Calculated properties

aqueous Ge(OH)3-Cl + HF reaction (Ge-Cl cleavage), 3 extra explicit H2O, [etchant] = 1 M, associative pathway; ωB97M-V/C-PCM//B3LYP-D4 (remark: this method missed its lab check; the change with temperature is unreliable); common logarithm of the transition-state theory (TST) rate per bond per second in 1 molar etchant at 80 °C: 6.0
H3PO4-promoted aqueous hydrolysis of the Si–O bond in the borosilicate glass model cluster Si(OH)3–OB(OH)2, 3 extra explicit H2O, [etchant] = 1 M, associative pathway; r²SCAN-D4/SMD//B3LYP-D4 (remark: this method missed its lab check; the change with temperature is unreliable); common logarithm of the transition-state theory (TST) rate per bond per second in 1 molar etchant at 80 °C: 1.9; common logarithm of the transition-state theory (TST) rate per bond per second in 1 molar etchant at 160 °C: 1.9
breaking of the Si-Ge bond in a cluster model of SiGe, SiH2F-GeH3, on reaction with F⁻ in the aqueous phase, 3 extra explicit H2O, [etchant] = 1 M, associative pathway; ωB97M-V/C-PCM//B3LYP-D4 (remark: this method missed its lab check; the change with temperature is unreliable; ωB97M-V's barriers for Ge and SiGe are far above those from measured etch rates); common logarithm of the transition-state theory (TST) rate per bond per second in 1 molar etchant at 80 °C: 4.2
the aqueous oxidation of the Si-Si bond of Si(OSiH3)3-SiH3 (a cluster model of silicon under its native oxide) by H2O2, 3 further explicit waters, etchant at 1 mol/L, one-step oxidation; LC-ωPBE-D3(BJ)/SMD//B3LYP-D4 (remark: this method missed its lab check; the change with temperature is unreliable); common logarithm of the transition-state theory (TST) rate per bond per second in 1 molar etchant at 80 °C: -8.9
aqueous cleavage of the As-O bond of As(OH)2-OAs(OH)2 (a cluster model of the native oxide of a III-V compound of As) by H2O2 (keeping its O-O bond), 1 M etchant, +3 explicit H2O, direct reaction, no adduct formed; LC-ωPBE-D3(BJ)/SMD//B3LYP-D4 (remark: this method missed its lab check; the change with temperature is unreliable; a lower path may exist); common logarithm of the transition-state theory (TST) rate per bond per second in 1 molar etchant at 80 °C: -1.9
GeH3-H oxidation at the Ge-H bond (oxidant: AcOOH, solvent: water), microsolvated by 3 additional waters, 1 mol/L etchant, concerted oxidation; ωB97M-V/C-PCM//B3LYP-D4 (remark: this method missed its lab check; the change with temperature is unreliable; B3LYP-D4 and ωB97M-V disagree, so the saddle may be misplaced; probably too high, as this functional overestimates saddles with a long O-O bond; ωB97M-V's barriers for Ge and SiGe are far above those from measured etch rates); common logarithm of the transition-state theory (TST) rate per bond per second in 1 molar etchant at 80 °C: -9.9
aqueous reaction of OH⁻ and N(CH3)4⁺ with Si(NH2)2F-NHSiH3 (a model cluster for Si3N4) that breaks the Si–N bond, 3 extra explicit H2O, [preassociated etchant] = 1 M, associative mechanism; LC-ωPBE-D3(BJ)/SMD//B3LYP-D4 (remark: this method missed its lab check; the change with temperature is unreliable; probably overstates the barrier, as another protonated group would leave first; ωB97M-V's Si-N barriers are far below those from measured etch rates); log10 of the pseudo-first-order Eyring rate constant per bond in s⁻¹ at 80 °C and 1 mol/L preassociated etchant: 4.3
aqueous oxidation of the Si-Si bond of SiH2(OH)-Si(GeH3)3 (a cluster model of SiGe) by peracetic acid, 3 extra explicit H2O, [etchant] = 1 M, multistep oxidation pathway; r²SCAN-D4/SMD//B3LYP-D4 (remark: this method missed its lab check; the change with temperature is unreliable); common logarithm of the transition-state theory (TST) rate per bond per second in 1 molar etchant at 80 °C: 2.2
Si-O bond breaking by HF2⁻ in the water-solvated Si(OSiH3)2(CH3)-OSiH3 cluster model of a low-permittivity organosilicate, 3 extra explicit H2O, [etchant] = 1 M, associative pathway; ωB97M-V/C-PCM//B3LYP-D4 (remark: this method missed its lab check; the change with temperature is unreliable); common logarithm of the transition-state theory (TST) rate per bond per second in 1 molar etchant at 80 °C: 1.4
the aqueous cleavage of the Si-Si bond of Si(OH)3-SiH3 (a cluster model of silicon) by water, 1 further explicit water, in pure water, associative path; PBE0-D3(BJ)/SMD//B3LYP-D4 (remark: this method missed its lab check; the change with temperature is unreliable); log₁₀(k_TST/s⁻¹) per bond (pure H₂O, 80 °C): -5.0; log₁₀(k_TST/s⁻¹) per bond (pure H₂O, 160 °C): -2.9
Si-O bond breaking by OH⁻ in the water-solvated Si(CH3)3-OSiH3 cluster model of a low-permittivity organosilicate, 3 extra explicit H2O, [etchant] = 1 M, associative pathway; ωB97M-V/C-PCM//B3LYP-D4 (remark: this method missed its lab check; the change with temperature is unreliable); common logarithm of the transition-state theory (TST) rate per bond per second in 1 molar etchant at 80 °C: 1.0
wet-etch step in which aqueous OH⁻ breaks the Ga-Sb bond of the GaSb cluster model GaCl2(H2O)-SbH2, 3 more waters included explicitly, 1 mol dm⁻³ etchant, proceeds by hydrolysis; PBE0-D3(BJ)/SMD//B3LYP-D4 (remark: this method missed its lab check; the change with temperature is unreliable; the metal has fewer neighbors than in many solids, so may react far more easily than its film; the metal may hold too few waters; ωB97M-V's barriers on metals are below measured ones); common logarithm of the transition-state theory (TST) rate per bond per second in 1 molar etchant at 80 °C: -12.4